{"compound": "tetragonal ordered Ba0.5Sr0.5Ti0.5Hf0.5O3(100) slab", "space_group": "I-4, tetragonal", "system": "d_slab = 11.4 Å", "method": "DFT-PBEsol", "valence band maximum below the vacuum level [eV]": 6.1}